DFT results

Task: estimate the rev-vdW-DF2 result for the reaction Si2H6* + Cl* → SiH3SiH2* + HCl* on Si-terminated IrSi(011) (axes b < a < c) precovered with 8.9 Cl per nm² (simulation cell of 1.57 nm² in the surface plane).
Answer: Si-H separation at the saddle point for the dissociating bond 1.79 Å, length of the forming H-Cl bond in the transition state 1.60 Å, modulus of the imaginary harmonic frequency of the transition structure on a rigid slab 648 cm-1, net Bader charge on the adsorbate in the activated complex 0.02 e and zero-point energy contribution to the forward activation barrier -0.10 eV

Q: What does rev-vdW-DF2 give for the splitting of surface-bound SiH into adsorbed hydrogen and silicon atoms on Pt(111)?
A: The Si-H separation at the saddle point for the dissociating bond is 1.55 Å, the modulus of the imaginary harmonic frequency of the transition structure on a rigid slab is 764 cm-1, the net Bader charge on the adsorbate in the activated complex is 1.15 e and the zero-point energy contribution to the forward activation barrier is -0.05 eV.

Q: What does rev-vdW-DF2 give for the dissociation of adsorbed SiH₃Cl into adsorbed SiH₂Cl and H on the Si-terminated C54-TiSi₂(111) surface precovered with 1.7 C₆H₆/nm² (simulation cell of 1.82 nm² in the surface plane)?
A: The Si-H separation at the saddle point for the dissociating bond is 2.22 Å, the modulus of the imaginary harmonic frequency of the transition structure on a rigid slab is 219 cm-1, the net Bader charge on the adsorbate in the activated complex is -0.91 e and the zero-point energy contribution to the forward activation barrier is -0.04 eV.

Q: What does rev-vdW-DF2 give for the elementary step Si₃H₈* → SiH₃SiHSiH₃* + H* on TaSi₂(101̄2) (Si termination) with N(CH₃)₂ pre-adsorbed at 3.9 per nm² (simulation cell of 1.53 nm² in the surface plane) (remark: the saddle has no imaginary mode on a rigid slab; the layer rearranges into a higher form than its reference, and a lower one may exist; the saddle is mainly another motion than the bond's breaking)?
A: The Si-H separation at the saddle point for the dissociating bond is 1.70 Å, the net Bader charge on the adsorbate in the activated complex is -0.83 e and the zero-point energy contribution to the forward activation barrier is -0.04 eV.

Task: estimate the rev-vdW-DF2 result for the reaction SiH4* → SiH3* + H* on Co/Si-terminated CoSi(100) precovered with 4.3 PF3 per nm² (1.17 nm² cell).
Answer: Si-H separation at the saddle point for the dissociating bond 2.23 Å, modulus of the imaginary harmonic frequency of the transition structure on a rigid slab 378 cm-1, net Bader charge on the adsorbate in the activated complex 0.03 e and zero-point energy contribution to the forward activation barrier -0.06 eV

Q: What does rev-vdW-DF2 give for the reaction Si3H8* → SiH3SiH2SiH2* + H* on Ru/Si-terminated CsCl-type RuSi(110) precovered with 12.3 O per nm² (0.97 nm² cell) (remark: the layer has a lower arrangement that the search missed; the surface itself rearranges; counts from the reactant's rearranged layer; the search may have missed a lower arrangement of the layer; may include a further rebuilding of the surface)?
A: The Si-H separation at the saddle point for the dissociating bond is 1.69 Å, the modulus of the imaginary harmonic frequency of the transition structure on a rigid slab is 150 cm-1, the net Bader charge on the adsorbate in the activated complex is 0.17 e and the zero-point energy contribution to the forward activation barrier is -0.02 eV.

Q: What does rev-vdW-DF2 give for the reaction SiH2Cl2* → SiHCl2* + H* on Si-terminated NiSi2(111) precovered with 15.6 Ni per nm² (1.15 nm² cell)?
A: The Si-H separation at the saddle point for the dissociating bond is 2.45 Å, the modulus of the imaginary harmonic frequency of the transition structure on a rigid slab is 174 cm-1, the net Bader charge on the adsorbate in the activated complex is -0.22 e and the zero-point energy contribution to the forward activation barrier is -0.04 eV.

Q: What does rev-vdW-DF2 give for the cyclo[C(CH₃)(SiH₂)CHCHCHCH]* → cyclo[C(CH₃)(SiH)CHCHCHCH]* + H* step on ZrSi₂(021) (Si termination, axes c < a < b) (remark: the barrier may be too low, as DFT didn't follow the whole path)?
A: The Si-H separation at the saddle point for the dissociating bond is 1.82 Å, the modulus of the imaginary harmonic frequency of the transition structure on a rigid slab is 358 cm-1, the net Bader charge on the adsorbate in the activated complex is -0.49 e and the zero-point energy contribution to the forward activation barrier is -0.05 eV.